Relaxed structures from a DFT study of interstitial O near the interface of amorphous HfO2 on amorphous InGa3Zn2O8

They can include metastable forms and reference structures, such as a clean host or a free molecule. Learned potentials proposed many of the starting structures, and made any amorphous part.

A periodic cell (Ga30Hf40In10O161Zn20, charge -1, net moment 1 μB), relaxed in HSE06:
261
Lattice="11 0 0 0 11 0 0 0 25.96" pbc="T T T"
O 6.232 8.352 0.018
Ga 0.899 4.857 0.105
O 0.579 1.333 0.487
Ga 1.752 9.335 0.459
O 4.501 5.711 0.724
O 4.421 10.983 0.7
O 10.385 5.917 0.864
O 3.454 8.469 0.92
Zn 4.833 1.881 1.009
In 9.796 2.441 1.144
O 0.083 8.386 1.131
O 7.734 9.907 1.274
O 1.826 5.529 1.626
Zn 7.335 0.811 1.705
O 7.175 5.768 1.716
Zn 7.005 7.883 1.779
In 9.704 9.733 1.967
O 1.334 10.379 2
Zn 5.675 4.543 2.059
Ga 4.521 9.745 2.091
Ga 1.462 1.262 2.171
O 3.204 2.023 2.21
O 6.235 2.624 2.19
Ga 0.49 6.795 2.245
In 3.474 6.734 2.401
O 9.352 0.831 2.506
O 0.641 3.002 2.459
O 8.829 7.673 2.502
O 8.964 3.742 2.607
Ga 8.843 5.64 2.646
Zn 2.591 3.842 2.702
O 5.224 8.025 2.869
O 5.86 0.045 2.989
O 1.773 7.822 3.099
O 4.209 4.904 3.38
O 10.597 5.798 3.524
Zn 7.568 2.887 3.633
O 3.534 10.11 3.624
Zn 4.139 1.023 3.707
Ga 1.714 9.631 3.706
Ga 0.134 4.069 3.897
O 1.185 0.699 4.125
O 10.101 9.629 4.075
O 8.232 5.953 4.447
In 10.087 0.758 4.529
Ga 6.74 10.633 4.517
O 1.87 4.293 4.595
In 8.913 7.94 4.602
Ga 5.349 7.848 4.736
O 6.989 8.863 4.806
O 3.47 6.897 4.92
O 8.027 0.935 4.997
O 10.254 2.938 5.059
O 6.614 3.513 5.145
Ga 3.447 5.044 5.165
O 3.69 1.963 5.276
O 1.578 9.234 5.548
Ga 7.171 5.144 5.64
O 5.875 6.416 5.744
O 5.844 0.245 6.009
In 1.909 1.27 6.018
Zn 5.059 2.879 6.201
Ga 2.729 7.998 6.167
O 4.528 8.669 6.403
O 9.694 7.882 6.52
O 10.799 0.314 6.597
Zn 10.976 9.319 6.637
Ga 7.437 1.099 6.791
Ga 10.434 3.372 6.822
O 4.065 4.513 6.849
Ga 4.717 10.366 7.126
O 1.053 2.64 7.33
O 10.509 5.113 7.33
O 7.907 5.167 7.356
Zn 5.635 7.234 7.432
O 2.996 10.989 7.382
O 6.31 2.307 7.618
O 9.082 2.305 7.611
Ga 9.108 6.576 7.662
O 2.015 7.397 7.739
O 8.278 10.749 7.824
Ga 9.899 0.611 8.224
Zn 0.907 5.861 8.3
O 7.374 7.627 8.265
O 5.745 10.372 8.637
In 7.683 3.575 8.728
O 0.386 9.775 8.669
Ga 4.206 4.648 8.78
O 4.528 6.633 8.908
Ga 7.428 9.396 8.875
Ga 2.171 10.318 8.892
Zn 1.768 2.632 9.037
Zn 5.463 1.521 9.215
O 3.76 2.859 9.172
O 10.187 6.862 9.25
Ga 2.837 7.368 9.464
O 5.996 4.61 9.597
O 2.357 5.44 9.616
O 3.431 9.161 9.58
O 1.937 0.753 9.974
Ga 10.713 8.66 10.02
O 9.901 0.966 10.055
O 7.172 2.028 10.136
O 8.939 9.292 10.139
In 6.317 6.621 10.194
O 8.865 4.129 10.486
O 6.419 8.819 10.502
O 1.329 7.806 10.619
Ga 9.548 5.839 10.718
Ga 4.849 9.871 10.66
O 4.812 0.69 10.798
O 1.129 3.121 10.784
Ga 8.316 0.916 11.044
Zn 0.483 0.412 11.153
In 3.292 1.98 11.219
O 8.134 6.829 11.189
Ga 1.841 4.789 11.413
Zn 7.252 3.453 11.604
O 3.521 3.994 11.726
O 10.976 5.292 11.713
Ga 7.949 8.785 11.691
O 5.079 6.647 11.868
O 0.074 9.572 11.869
In 10.295 3.12 12.07
O 7.719 10.661 12.237
O 4.503 9.341 12.369
O 8.37 2.077 12.535
Ga 4.725 5.036 12.538
Ga 1.123 8.01 12.505
O 10.986 1.26 12.833
O 2.101 6.29 12.834
O 2.799 0.916 12.922
O 6.225 4.107 12.996
Zn 5.684 8.039 13.174
O 1.256 3.673 13.377
O 10.585 7.37 13.411
O 7.59 8.219 13.375
Zn 10.371 10.394 13.485
Zn 3.452 10.194 13.617
O 9.698 4.186 13.828
Hf 0.257 5.49 13.895
Hf 7.435 0.783 14.12
Hf 1.567 1.89 14.134
O 2.103 8.592 14.053
O 4.299 5.228 14.381
Zn 8.917 7.424 14.527
O 5.755 2.012 14.728
Hf 3.177 6.906 14.713
O 8.933 10.654 14.772
O 4.92 7.916 14.954
Hf 5.733 4.001 15.064
O 0.533 10.773 15.063
O 6.124 10.593 15.258
O 8.5 2.107 15.371
O 1.667 5.66 15.386
O 3.058 2.433 15.481
O 3.292 10.572 15.505
O 7.331 5.029 15.608
O 10.083 5.924 15.63
O 0.434 2.148 15.805
Hf 9.137 4.07 15.832
Hf 4.6 0.967 16.108
O 7.957 7.845 16.15
Hf 9.957 0.822 16.153
Hf 1.579 9.439 16.157
Hf 6.172 8.826 16.406
O 2.727 7.674 16.597
O 0.005 8.089 16.704
O 5.404 3.951 17.043
O 10.963 4.095 17.066
Hf 0.685 6.181 17.107
Hf 1.855 2.997 17.155
O 10.103 10.354 17.536
O 5.956 1.207 17.591
O 5.496 7.167 17.553
O 8.453 4.239 17.737
Hf 9.136 8.465 17.732
Hf 6.864 5.598 17.822
O 9.546 1.784 17.934
O 3.513 1.856 17.859
O 4.93 9.697 17.876
O 7.477 9.656 17.866
O 2.132 10.119 17.875
O 2.179 4.826 18.025
Hf 3.704 8.043 18.438
O 1.099 1.842 18.592
O 8.252 6.823 18.688
Hf 5.276 2.839 18.812
Hf 10.088 3.605 18.926
O 10.763 5.736 18.927
O 1.669 7.487 18.959
Hf 6.349 10.908 19.152
Hf 10.013 0.346 19.323
Hf 2.658 0.511 19.305
O 6.085 4.753 19.43
O 10.149 8.41 19.519
O 3.837 6.432 19.674
O 6.898 2.109 19.799
O 4.619 0.923 19.959
Hf 1.779 5.61 19.961
O 3.243 9.388 20.06
O 8.245 10.796 20.067
O 0.785 10.764 20.151
O 8.889 4.496 20.281
O 4.171 3.438 20.422
O 0.732 3.894 20.369
O 9.903 2.03 20.471
Hf 9.469 6.486 20.466
Hf 0.996 8.746 20.46
O 6.051 9.686 20.84
O 2.383 1.554 21.152
Hf 4.73 5.324 21.212
Hf 7.594 3.264 21.29
O 0.429 6.812 21.258
O 8.041 7.661 21.322
Hf 0.595 2.261 21.55
Hf 7.938 9.611 21.748
O 2.658 5.633 21.77
O 10.068 9.626 21.767
Hf 4.328 9.029 21.884
Hf 4.237 1.994 21.998
O 6.636 4.91 21.98
O 5.263 7.174 22.037
O 2.27 8.486 22.13
O 6.247 2.14 22.51
O 9.128 5.701 22.494
O 4.289 10.949 22.532
O 8.744 2.775 22.887
O 4.272 3.95 22.867
Hf 7.254 6.649 22.989
O 0.397 0.906 23.248
O 0.556 3.383 23.167
Hf 1.666 6.835 23.154
O 7.093 8.697 23.443
O 8.471 10.837 23.404
O 0.055 8.244 23.612
Hf 10.406 10.231 23.588
Hf 9.748 4.318 23.823
O 3.255 1.748 23.994
O 4.215 8.928 24.042
O 3.231 6.208 24.312
Hf 7.182 2.177 24.4
O 0.291 5.758 24.395
O 5.847 5.946 24.496
Hf 4.004 10.89 24.587
O 6.128 0.312 24.725
Hf 1.332 2.027 24.737
Hf 4.165 4.399 24.765
O 8.504 6.742 24.768
O 8.074 3.975 24.949
O 1.481 7.906 25.093
Hf 7.457 9.852 25.131
O 2.038 10.628 25.099
Hf 4.581 7.409 25.339
O 9.529 9.431 25.31
O 5.501 2.978 25.413
Hf 10.286 7.433 25.368
O 10.708 3.476 25.533
O 2.35 3.752 25.485
Zn 7.314 5.51 25.797
O 8.254 1.385 25.951

A periodic cell (Ga30Hf40In10O161Zn20, charge -1, net moment 1 μB), relaxed in HSE06:
261
Lattice="11 0 0 0 11 0 0 0 25.96" pbc="T T T"
O 6.242 8.328 0.019
O 0.513 1.327 0.499
Ga 1.768 9.288 0.467
Ga 0.903 4.474 0.659
O 4.516 5.681 0.749
O 4.434 10.971 0.707
O 10.545 5.836 0.886
O 3.478 8.446 0.944
Zn 4.839 1.869 0.992
In 9.627 2.391 1.029
O 0.122 8.347 1.12
O 7.727 9.851 1.325
Zn 7.295 0.747 1.744
O 7.197 5.761 1.721
O 1.93 5.522 1.846
Zn 7.039 7.862 1.772
In 9.736 9.721 1.908
O 1.326 10.383 1.985
Ga 1.457 1.28 2.124
Zn 5.702 4.538 2.062
Ga 4.52 9.729 2.093
O 3.213 2.002 2.22
O 6.238 2.608 2.189
O 0.723 3.204 2.297
Ga 0.537 6.812 2.278
O 9.334 0.83 2.475
In 3.527 6.746 2.458
O 8.886 7.632 2.482
O 8.964 3.719 2.559
Ga 8.855 5.617 2.667
Zn 2.777 3.791 2.863
O 5.258 8.031 2.894
O 5.861 0.025 3.017
O 1.79 7.852 3.136
O 4.318 4.916 3.469
Zn 7.579 2.886 3.624
O 10.611 5.812 3.551
O 3.521 10.11 3.616
Zn 4.152 0.992 3.715
Ga 1.693 9.645 3.688
Ga 0.231 4.112 3.887
O 10.167 9.636 4.022
O 1.171 0.821 4.058
O 8.233 5.96 4.449
In 10.094 0.767 4.491
Ga 6.771 10.628 4.532
In 8.975 7.938 4.572
O 1.937 4.269 4.658
Ga 5.401 7.863 4.753
O 7.046 8.863 4.817
O 3.479 6.925 4.929
O 8.05 0.944 4.984
O 10.315 2.967 5.006
O 6.654 3.502 5.16
Ga 3.505 5.089 5.223
O 3.704 1.964 5.266
Ga 7.18 5.148 5.647
O 1.604 9.315 5.551
O 5.874 6.412 5.759
O 5.87 0.266 6.006
In 1.91 1.288 5.998
Zn 5.075 2.876 6.197
Ga 2.748 8.059 6.152
O 4.559 8.698 6.395
O 9.732 7.897 6.497
O 10.816 0.338 6.562
Zn 10.997 9.341 6.644
Ga 7.466 1.133 6.783
Ga 10.456 3.398 6.783
O 4.104 4.513 6.879
Ga 4.739 10.396 7.128
O 1.054 2.644 7.329
O 10.531 5.138 7.299
O 3.018 0.02 7.378
O 7.924 5.188 7.359
Zn 5.655 7.253 7.443
O 6.326 2.324 7.62
O 9.097 2.332 7.573
Ga 9.122 6.605 7.649
O 2.036 7.432 7.72
O 8.305 10.775 7.808
Ga 9.924 0.642 8.204
O 7.402 7.657 8.243
Zn 0.922 5.892 8.278
O 5.771 10.399 8.633
In 7.701 3.595 8.728
O 0.404 9.805 8.657
Ga 4.223 4.663 8.803
O 4.545 6.656 8.914
Ga 7.45 9.422 8.863
Ga 2.193 10.348 8.889
Zn 1.778 2.654 9.034
Zn 5.482 1.539 9.218
O 3.771 2.873 9.18
O 10.206 6.883 9.233
Ga 2.851 7.395 9.452
O 6.012 4.63 9.605
O 2.368 5.465 9.6
O 3.451 9.186 9.572
O 1.95 0.776 9.974
O 9.917 0.992 10.037
Ga 10.729 8.688 10.012
O 7.19 2.049 10.13
O 8.953 9.317 10.126
In 6.329 6.64 10.204
O 8.877 4.149 10.479
O 6.432 8.833 10.489
O 1.346 7.831 10.607
Ga 9.564 5.857 10.703
Ga 4.867 9.889 10.664
O 4.824 0.708 10.796
O 1.139 3.147 10.78
Ga 8.334 0.935 11.036
Zn 0.493 0.434 11.149
In 3.306 2.001 11.22
O 8.154 6.853 11.172
Ga 1.849 4.819 11.403
Zn 7.267 3.47 11.612
O 3.527 4.022 11.713
O 10.987 5.317 11.705
Ga 7.962 8.806 11.68
O 5.096 6.665 11.877
O 0.081 9.59 11.854
In 10.311 3.135 12.071
O 7.728 10.679 12.224
O 4.524 9.364 12.373
O 8.388 2.091 12.528
Ga 4.731 5.053 12.54
Ga 1.133 8.027 12.497
O 0.004 1.274 12.832
O 2.104 6.307 12.825
O 2.817 0.938 12.924
O 6.215 4.1 12.999
Zn 5.699 8.059 13.185
O 1.256 3.689 13.384
O 10.595 7.395 13.407
O 7.605 8.235 13.36
Zn 10.374 10.406 13.477
Zn 3.462 10.209 13.62
O 9.695 4.208 13.811
Hf 0.255 5.511 13.89
O 2.115 8.608 14.041
Hf 7.436 0.791 14.119
Hf 1.586 1.909 14.138
O 4.288 5.243 14.377
Zn 8.925 7.456 14.53
O 5.76 2.014 14.732
Hf 3.176 6.925 14.715
O 8.931 10.664 14.764
O 4.92 7.93 14.956
Hf 5.703 4.001 15.071
O 0.519 10.758 15.059
O 6.127 10.6 15.268
O 8.512 2.117 15.36
O 1.659 5.687 15.382
O 3.079 2.465 15.481
O 3.285 10.592 15.507
O 7.3 5.038 15.601
O 10.067 5.944 15.618
O 0.468 2.12 15.82
Hf 9.112 4.094 15.813
Hf 4.6 0.977 16.117
O 7.95 7.876 16.142
Hf 9.957 0.824 16.152
Hf 1.573 9.447 16.161
Hf 6.16 8.834 16.424
O 2.728 7.692 16.599
O 10.997 8.096 16.709
O 5.39 3.935 17.049
O 10.946 4.096 17.038
Hf 0.666 6.185 17.105
Hf 1.853 3.001 17.163
O 10.075 10.358 17.537
O 5.941 1.195 17.612
O 5.482 7.159 17.555
O 8.436 4.234 17.715
Hf 9.121 8.468 17.739
Hf 6.842 5.587 17.831
O 9.534 1.782 17.933
O 3.497 1.853 17.866
O 7.457 9.65 17.897
O 4.914 9.688 17.896
O 2.097 10.155 17.87
O 2.157 4.833 18.029
Hf 3.691 8.037 18.45
O 1.08 1.87 18.61
O 8.234 6.817 18.675
Hf 5.261 2.83 18.829
Hf 10.075 3.601 18.91
O 10.74 5.733 18.915
O 1.651 7.49 18.959
Hf 6.331 10.903 19.185
Hf 9.985 0.346 19.329
Hf 2.629 0.516 19.319
O 6.06 4.746 19.435
O 10.123 8.413 19.527
O 3.818 6.435 19.694
O 6.881 2.097 19.814
O 4.592 0.92 19.975
Hf 1.749 5.613 19.967
O 3.218 9.396 20.055
O 8.232 10.786 20.096
O 8.849 4.485 20.235
O 0.75 10.762 20.16
O 4.152 3.429 20.436
O 0.693 3.904 20.383
O 9.869 2.033 20.48
Hf 9.441 6.473 20.459
Hf 0.973 8.738 20.474
O 6.033 9.687 20.881
O 2.345 1.566 21.164
Hf 4.694 5.31 21.233
Hf 7.591 3.268 21.295
O 0.401 6.808 21.251
O 8.008 7.647 21.311
Hf 0.556 2.273 21.565
O 2.633 5.598 21.772
Hf 7.929 9.591 21.774
O 10.05 9.588 21.812
Hf 4.292 9.01 21.892
Hf 4.204 1.987 22.008
O 6.589 4.88 21.993
O 5.251 7.162 22.059
O 2.264 8.447 22.112
O 9.055 5.645 22.432
O 6.219 2.117 22.503
O 4.213 10.934 22.536
O 8.699 2.803 22.917
O 4.23 3.924 22.895
Hf 7.248 6.615 22.982
O 0.524 3.368 23.199
Hf 1.654 6.789 23.173
O 0.374 0.888 23.26
O 8.452 10.838 23.429
O 7.169 8.646 23.496
Hf 10.389 10.214 23.627
O 0.124 8.29 23.666
Hf 9.727 4.376 23.886
O 3.219 1.748 24.021
O 4.215 8.904 24.053
O 0.203 5.794 24.22
O 3.256 6.162 24.311
Hf 7.159 2.123 24.365
O 5.867 5.909 24.514
Hf 3.977 10.869 24.587
O 6.081 0.276 24.68
Hf 1.292 2.03 24.733
Hf 4.111 4.354 24.8
O 8.588 6.527 24.758
O 8.121 3.829 25.103
O 1.538 7.829 25.115
O 2.017 10.593 25.123
Hf 7.452 9.86 25.163
Hf 4.595 7.371 25.339
O 9.505 9.357 25.338
O 5.496 2.952 25.401
Hf 10.353 7.331 25.351
O 10.706 3.455 25.553
O 2.338 3.686 25.628
Zn 7.297 5.415 25.804
O 8.179 1.202 25.921

A periodic cell (Ga30Hf40In10O161Zn20, charge -2), relaxed in HSE06:
261
Lattice="11 0 0 0 11 0 0 0 25.96" pbc="T T T"
O 8.24 1.474 0.029
O 6.205 8.351 0.011
Ga 0.895 4.909 0.058
Ga 1.759 9.318 0.422
O 0.549 1.335 0.521
O 4.477 0.008 0.721
O 4.478 5.714 0.72
O 10.4 5.985 0.794
Zn 4.824 1.913 1.001
O 3.496 8.499 0.954
O 0.016 8.449 1.147
In 9.801 2.467 1.161
O 7.721 9.917 1.249
O 1.812 5.523 1.622
Zn 7.315 0.817 1.687
O 7.169 5.773 1.705
Zn 6.981 7.886 1.763
Zn 5.652 4.564 2.025
In 9.66 9.748 1.996
O 1.412 10.373 1.996
Ga 4.53 9.752 2.094
Ga 1.465 1.252 2.175
O 3.197 2.037 2.213
O 6.2 2.655 2.208
Ga 0.466 6.824 2.188
In 3.459 6.741 2.387
O 9.33 0.844 2.523
O 0.629 2.99 2.489
O 8.778 7.686 2.538
O 8.962 3.767 2.627
Zn 2.559 3.86 2.681
Ga 8.821 5.666 2.658
O 5.231 8.017 2.885
O 5.887 0.062 3.008
O 1.762 7.819 3.082
O 4.192 4.912 3.378
O 10.587 5.818 3.486
Zn 7.542 2.919 3.618
Zn 4.16 1.044 3.69
Ga 1.76 9.625 3.689
O 3.576 10.11 3.658
Ga 0.112 4.092 3.891
O 1.179 0.687 4.129
O 10.041 9.648 4.116
In 10.081 0.778 4.53
O 8.243 5.943 4.479
Ga 6.742 10.642 4.542
O 1.848 4.306 4.606
In 8.878 7.947 4.626
Ga 5.335 7.847 4.742
O 3.466 6.902 4.929
O 6.963 8.873 4.859
O 8.03 0.932 5.033
O 10.247 2.951 5.066
O 6.622 3.505 5.168
Ga 3.435 5.044 5.154
O 3.695 1.971 5.269
O 1.574 9.229 5.534
Ga 7.166 5.141 5.66
O 5.873 6.416 5.753
O 5.841 0.258 6.036
In 1.913 1.281 6.004
Zn 5.061 2.876 6.207
Ga 2.72 8.001 6.171
O 4.515 8.67 6.422
O 9.688 7.881 6.536
O 10.802 0.324 6.608
Zn 10.955 9.334 6.592
Ga 7.441 1.104 6.812
Ga 10.435 3.366 6.826
O 4.06 4.511 6.844
Ga 4.712 10.368 7.137
O 1.062 2.648 7.329
O 10.509 5.109 7.336
O 7.907 5.163 7.376
Zn 5.631 7.246 7.432
O 2.991 10.997 7.378
O 6.312 2.311 7.64
O 9.09 2.303 7.634
Ga 9.116 6.565 7.67
O 2.011 7.393 7.742
O 8.276 10.751 7.848
Ga 9.908 0.599 8.239
Zn 0.914 5.855 8.293
O 7.371 7.621 8.275
In 7.692 3.569 8.749
O 0.378 9.765 8.664
O 5.738 10.356 8.655
Ga 4.211 4.646 8.768
O 4.53 6.633 8.909
Ga 7.435 9.39 8.884
Ga 2.159 10.315 8.878
Zn 1.768 2.62 9.038
Zn 5.464 1.542 9.235
O 3.759 2.861 9.174
O 10.194 6.846 9.262
Ga 2.843 7.368 9.46
O 5.995 4.606 9.59
O 2.362 5.436 9.61
O 3.424 9.162 9.565
O 1.926 0.743 9.969
Ga 10.719 8.645 10.015
O 9.916 0.954 10.07
O 8.948 9.277 10.138
O 7.183 2.018 10.164
In 6.332 6.614 10.183
O 8.876 4.114 10.499
O 6.436 8.816 10.512
O 1.338 7.796 10.621
Ga 4.858 9.874 10.628
Ga 9.561 5.819 10.733
O 4.804 0.693 10.798
O 1.157 3.109 10.799
Ga 8.336 0.908 11.064
Zn 0.495 0.376 11.172
In 3.275 1.976 11.223
O 8.145 6.814 11.191
Ga 1.857 4.796 11.397
Zn 7.29 3.442 11.639
O 3.522 3.984 11.74
O 10.992 5.263 11.72
Ga 7.971 8.773 11.697
O 5.084 6.627 11.85
O 0.062 9.545 11.88
In 10.331 3.093 12.107
O 4.513 9.325 12.334
O 7.779 10.643 12.266
Ga 4.742 5.019 12.534
Ga 1.122 7.991 12.504
O 8.396 2.062 12.561
O 10.995 1.221 12.849
O 2.104 6.259 12.829
O 2.787 0.878 12.899
O 6.239 4.101 13.005
Zn 5.694 8.026 13.139
O 1.232 3.611 13.429
O 10.594 7.334 13.405
O 7.598 8.198 13.376
Zn 10.354 10.371 13.511
Zn 3.468 10.168 13.588
O 9.691 4.182 13.832
Hf 0.274 5.458 13.91
O 2.122 8.572 14.027
Hf 7.486 0.767 14.159
Hf 1.586 1.82 14.169
O 4.311 5.219 14.373
Zn 8.935 7.389 14.516
O 5.817 2.01 14.739
Hf 3.187 6.89 14.698
O 8.945 10.62 14.844
O 4.936 7.893 14.917
Hf 5.736 3.994 15.079
O 0.526 10.726 15.073
O 6.136 10.573 15.239
O 8.566 2.079 15.417
O 3.123 2.454 15.426
O 1.688 5.647 15.394
O 3.288 10.595 15.461
O 7.345 5.005 15.617
O 10.102 5.908 15.635
Hf 9.151 4.059 15.849
O 0.517 2.055 15.88
Hf 4.617 0.966 16.084
O 7.985 7.795 16.136
Hf 1.612 9.426 16.154
Hf 9.986 0.786 16.252
Hf 6.201 8.783 16.359
O 2.779 7.681 16.57
O 0.032 8.077 16.702
Hf 1.913 3.032 17.129
O 5.418 3.954 17.055
O 10.979 4.064 17.052
Hf 0.697 6.16 17.129
O 5.536 7.125 17.528
O 5.97 1.2 17.573
O 10.071 10.312 17.626
Hf 9.151 8.434 17.725
O 3.543 1.852 17.799
O 8.483 4.196 17.751
Hf 6.904 5.561 17.844
O 4.92 9.647 17.809
O 7.461 9.59 17.832
O 2.106 10.194 17.839
O 9.598 1.709 18.029
O 2.197 4.838 18.016
Hf 3.759 7.951 18.418
O 1.192 1.986 18.641
O 8.276 6.804 18.713
Hf 5.288 2.841 18.828
Hf 10.142 3.53 18.948
O 10.78 5.704 18.932
O 1.704 7.43 18.886
Hf 6.249 10.834 19.074
Hf 2.628 0.58 19.27
O 6.114 4.748 19.449
Hf 9.936 0.184 19.503
O 10.178 8.417 19.52
O 3.854 6.358 19.646
O 6.882 2.166 19.823
O 4.597 0.916 19.92
Hf 1.783 5.575 19.994
O 3.256 9.283 20.008
O 8.055 10.806 20.014
O 0.848 10.735 20.107
O 8.937 4.459 20.288
O 4.151 3.444 20.415
O 0.734 3.887 20.438
Hf 1.097 8.72 20.362
O 9.945 1.956 20.504
Hf 9.496 6.477 20.486
O 5.955 9.624 20.774
O 2.393 1.531 21.172
Hf 4.708 5.336 21.248
O 0.467 6.832 21.204
Hf 7.58 3.31 21.299
O 8.098 7.71 21.352
O 9.895 10.017 21.524
Hf 0.607 2.22 21.593
Hf 7.806 9.651 21.718
O 2.66 5.734 21.789
Hf 4.294 9.03 21.891
Hf 4.238 2.002 22.009
O 6.624 4.946 21.996
O 5.234 7.19 22.022
O 2.215 8.602 22.13
O 6.236 2.17 22.528
O 9.117 5.689 22.483
O 4.338 10.957 22.532
O 8.739 2.775 22.891
O 4.244 3.96 22.859
Hf 7.257 6.681 23.003
O 0.561 3.334 23.205
Hf 1.611 6.972 23.205
O 0.425 0.85 23.276
O 10.796 8.248 23.373
O 6.969 8.722 23.408
Hf 10.325 10.207 23.444
O 8.372 10.823 23.389
Hf 9.764 4.315 23.817
O 3.276 1.759 23.983
O 4.16 8.945 24.051
O 0.283 5.778 24.333
O 3.213 6.22 24.295
Hf 7.182 2.214 24.412
O 5.83 5.976 24.496
Hf 4.043 10.916 24.598
O 8.483 6.842 24.747
O 6.148 0.337 24.755
Hf 1.345 1.981 24.769
Hf 4.138 4.424 24.759
O 8.069 4.031 24.921
Hf 7.445 9.829 25.104
O 1.462 7.913 25.168
O 2.11 10.722 25.174
Hf 4.532 7.425 25.337
Hf 10.339 7.55 25.285
O 9.528 9.508 25.253
O 5.492 3.011 25.414
O 10.707 3.5 25.547
O 2.341 3.749 25.486
Zn 7.34 5.582 25.776
